Calculated properties

isolated neutral B–Sb atom pair, lowest electronic state found, unrestricted calculation
functional: scalar-relativistic CCSD(T)
remark: unlike r2SCAN's
N↑ − N↓ at 0.125 Å separation: 2
N↑ − N↓ at 1.8 Å separation: 0.00